Computed values

compound, symmetry, system, theory, result
MoW2N3, Imm2, -, r²SCAN, distance from W to its farthest first-shell neighbor 2.222 angstrom
Mo3WO12, Pm, +1.2% biaxial strain in the (001) plane, rVV10, distance from W to its farthest first-shell neighbor 2.167 angstrom; lattice strain Δd/d0 of the (001) planes -1.736 %
WNb2ReS8, Pmm2, -2% biaxial strain in the (001) plane, r2SCAN+D3(BJ), distance from W to its farthest first-shell neighbor 2.406 angstrom; lattice strain Δd/d0 of the (001) planes 0.595 %
TiW6, Fmmm, +1.2% biaxial strain in the (001) plane, GGA-PBEsol, distance from W to its farthest first-shell neighbor 2.768 angstrom; lattice strain Δd/d0 of the (001) planes -1.001 %
TaW2Nb, P2/m, -0.8% biaxial strain in the (001) plane, r²SCAN, distance from W to its farthest first-shell neighbor 2.832 angstrom; lattice strain Δd/d0 of the (001) planes 1.126 %
TaW3Si8, Pmmm, +3% biaxial strain in the (001) plane, GGA-PBE, distance from W to its farthest first-shell neighbor 2.696 angstrom; lattice strain Δd/d0 of the (001) planes -1.013 %
MoWO6, P2_1, -1% biaxial strain in the (001) plane, r²SCAN, distance from W to its farthest first-shell neighbor 2.130 angstrom
Mo5W3, C2, +1.2% biaxial strain in the (001) plane, r²SCAN, distance from W to its farthest first-shell neighbor 2.771 angstrom; lattice strain Δd/d0 of the (001) planes -1.051 %
Mo2W2TiHf, Imm2, -2% biaxial strain in the (001) plane, GGA-PBEsol, distance from W to its farthest first-shell neighbor 2.636 angstrom; lattice strain Δd/d0 of the (001) planes 2.279 %
NbW2Mo2, Fmm2, -, GGA-PBEsol, distance from W to its farthest first-shell neighbor 3.212 angstrom
Ni4WTi, C2/m, +2% biaxial strain in the (010) plane, GGA-PBE, distance from W to its farthest first-shell neighbor 2.689 angstrom; lattice strain Δd/d0 of the (010) planes -2.170 %
MoW3Si8, Cmmm, +1% biaxial strain in the (100) plane, r²SCAN, distance from W to its farthest first-shell neighbor 2.644 angstrom; lattice strain Δd/d0 of the (100) planes -0.330 %
wolframite nickel tungstate, -, +1.5% uniaxial strain along [001], GGA-PBEsol, distance from W to its farthest first-shell neighbor 2.099 angstrom; mean strain normal to the load axis -0.472 %
WCoP, Pnma, -, GGA-PBE, distance from W to its farthest first-shell neighbor 3.095 angstrom
WTaN2, Pmm2, -1.5% biaxial strain in the (100) plane, GGA-PBE, distance from W to its farthest first-shell neighbor 2.205 angstrom; lattice strain Δd/d0 of the (100) planes 0.763 %
raspite (PWO), P2_1/c, +0.5% uniaxial strain along [100], GGA-PBE, distance from W to its farthest first-shell neighbor 2.265 angstrom; mean strain normal to the load axis -0.146 %
MoW2Si6, C222, +0.5% biaxial strain in the (001) plane, GGA-PBEsol, distance from W to its farthest first-shell neighbor 2.674 angstrom; lattice strain Δd/d0 of the (001) planes -0.317 %
W3MoS8, Pmm2, -0.5% biaxial strain in the (010) plane, PBE+D3(BJ), distance from W to its farthest first-shell neighbor 2.404 angstrom; lattice strain Δd/d0 of the (010) planes 0.169 %
WHfO5, Pm, +3% biaxial strain in the (100) plane, GGA-PBE, distance from W to its farthest first-shell neighbor 2.042 angstrom; lattice strain Δd/d0 of the (100) planes -2.007 %
W3V2TiN6, Imm2, -, r²SCAN, distance from W to its farthest first-shell neighbor 2.145 angstrom
Ru5W2Ta3, P2/m, at 12 GPa, GGA-PBE, distance from W to its farthest first-shell neighbor 2.956 angstrom; volumetric strain -4.030 %
WSSe, Cm, -0.8% biaxial strain in the (100) plane, PBE+D3(BJ), distance from W to its farthest first-shell neighbor 2.533 angstrom; lattice strain Δd/d0 of the (100) planes 0.303 %
W2GeSi3, Cmmm, -3% uniaxial strain along [100], GGA-PBEsol, distance from W to its farthest first-shell neighbor 2.675 angstrom; mean strain normal to the load axis 0.655 %
NbWN2Cl2, Cm, -2.4% biaxial strain in the (100) plane, PBE+D3(BJ), distance from W to its farthest first-shell neighbor 1.992 angstrom; lattice strain Δd/d0 of the (100) planes -0.187 %